* the gas-phase reaction Te(NEt2)2 + NH3 → Te(NH2)(NEt2) + HNEt2: transition-state theory on CCSD(T)//PBE0-D3(BJ) (remark: not checked against measurements; the barrier from the reactants' complex may be much higher) log10 of the rate per molecule in s⁻¹ under 100 Pa of the co-reactant (200 °C) -6.5, log10 of the rate per molecule in s⁻¹ under 100 Pa of the co-reactant (300 °C) -5.0, log10 of the rate per molecule in s⁻¹ under 100 Pa of the co-reactant (400 °C) -3.9
* gas-phase reaction HfCp2Me2 + HF → HfCpMe2F + CpH: transition-state theory on PBE0-D3(BJ) (remark: not checked against measurements; the barrier from the reactants' complex may be much higher) log10 of the rate per molecule in s⁻¹ under 100 Pa of the co-reactant (200 °C) -3.3, log10 of the rate per molecule in s⁻¹ under 100 Pa of the co-reactant (300 °C) -2.2, log10 of the rate per molecule in s⁻¹ under 100 Pa of the co-reactant (400 °C) -1.4